DFT results

With r2SCAN+rVV10, we obtain for orthorhombic NaSr2Cd2Sb3 (sodium strontium cadmium antimonide) (Pnma, #62) a mean net atomic charge of Na from Bader analysis of 0.84 e, a mean net atomic charge of Sr from Bader analysis of 1.40 e, a mean net atomic charge of Cd from Bader analysis of 0.12 e and a mean net atomic charge of Sb from Bader analysis of -1.30 e.

Calculations on PON (P1) with r²SCAN yield a mean net atomic charge of P from Bader analysis of 3.79 e, a mean net atomic charge of O from Bader analysis of -1.60 e and a mean net atomic charge of N from Bader analysis of -2.19 e.